{"formula": "CaCo2O4", "sg": "P-6", "case": "no spin", "xc": "DFT-r2SCAN", "bulk elastic modulus [GPa]": 214}